DFT results

ZrMnSb2 [C2/m, monoclinic]; DFT-r2SCAN; occupation n_4d per Zr atom: 3.2; centroid of the occupied Zr 4d PDOS (E_F = 0): -2.12 eV; occupation n_3d per Mn atom: 5.6; centroid of the occupied Mn 3d PDOS (E_F = 0): -3.07 eV; occupation n_5s per Sb atom: 1.7; centroid of the occupied Sb 5s PDOS (E_F = 0): -9.48 eV
HfNi4Ga [F-43m]; DFT-r2SCAN; G: 72.3 GPa; modulus of elasticity in tension: 193 GPa; lateral contraction ratio ν: 0.34; ρ: 10.6 g/cm^3; bulk modulus of elasticity: 196 GPa; universal elastic anisotropy index: 0.29
MgZr4O9 [C2/m, monoclinic]; DFT-r2SCAN; stiffness matrix element C11: 229 GPa; stiffness matrix element C12: 118 GPa; stiffness matrix element C13: 158 GPa; stiffness matrix element C22: 293 GPa; stiffness matrix element C23: 92.0 GPa; stiffness matrix element C33: 289 GPa
C13H14Cl2SiZr [P-1]; r2SCAN+rVV10; stiffness matrix element C11: 21.8 GPa; stiffness matrix element C12: 8.8 GPa; stiffness matrix element C13: 9.1 GPa; stiffness matrix element C22: 19.3 GPa; stiffness matrix element C23: 7.8 GPa; stiffness matrix element C33: 24.8 GPa
Mg3IrBi [Pmma, orthorhombic]; DFT-r2SCAN; spectral position of the reflectivity minimum: 470 nm; dip reflectivity R_dip: 46 %
bismuth iron oxide [C2/m, monoclinic]; r2SCAN+U shifted to the HSE06 gap; E_onset (direct absorption, α = 1/μm): 3.53 eV; theoretical blueshift of the absorption onset from the bandgap: 0.21 eV; E_onset (direct absorption, α = 10/μm): 3.72 eV; absorption coefficient at 589 nm from direct transitions: 0.00 per μm; η_max of an ideal 0.5 μm thick solar cell (direct transitions only): 1.2 %
K3NpO2F5 [I4_1/a, tetragonal]; DFT-r2SCAN; magnitude of m_s(Np) with SOC: 0.72 Bohr magnetons; total spin magnetic moment with spin-orbit coupling: 0.91 μB per formula unit
Gd7Pt3 [P6_3mc, hexagonal]; DFT-r2SCAN; mean Bader effective charge Q_B of Gd: 1.04 e; mean Bader effective charge Q_B of Pt: -2.43 e
Ca4GeAs [P4/mmm, tetragonal]; DFT-r2SCAN; occupation n_4p per As atom: 5.0; centroid of the occupied As 4p PDOS (E_F = 0): -3.16 eV
CuC10N4H4S4Cl2 [P-1, triclinic]; r2SCAN+rVV10; Cl NQCC (absolute value): 24.6 MHz; frequency of the uppermost Cl NQR line: 12.7 MHz
Pd2As [Amm2]; DFT-r2SCAN; mean Bader effective charge Q_B of Pd: -0.07 e; mean Bader effective charge Q_B of As: 0.14 e
C6H5F [P4_32_12, tetragonal]; r2SCAN+rVV10 shifted to the HSE06 gap; refractive index n (λ → ∞): 1.73; ε_inf: 2.99; n(589 nm): 1.77; birefringence in the long-wavelength limit: 0.125; birefringence at a wavelength of 589 nm: 0.137; reciprocal dispersive power: 26
SrIrSiN [P4/nmm, tetragonal]; DFT-r2SCAN; enthalpy of formation: -1.16 eV per atom
C26H22N6 [P-1, triclinic]; r2SCAN+rVV10; stiffness matrix element C45: -1.9 GPa; stiffness matrix element C46: -1.0 GPa; stiffness matrix element C56: -0.2 GPa
C16H8O10V2 [I4_122, tetragonal]; r2SCAN+rVV10; mean Bader effective charge Q_B of V: 2.04 e; mean Bader effective charge Q_B of H: 0.21 e; mean Bader effective charge Q_B of C: 0.42 e; mean Bader effective charge Q_B of O: -1.24 e
full-Heusler YPd2Bi; DFT-r2SCAN; Fermi-level DOS including spin-orbit effects: 0.25 per eV per atom